DFT results

According to DD-PBE0 on HSE06 geometries, the complex formed by Mg incorporated on the Hf sublattice and Sc incorporated on the Hf sublattice in monoclinic hafnia (charge 0, spin 1/2, about C1 symmetry, nucleus: Hf with 7 O at 2.05 to 2.31 Å, 3.12 Å from the atom with the most spin) has a spin-up minus spin-down electron count in the atom's Voronoi cell of -0.005 electrons.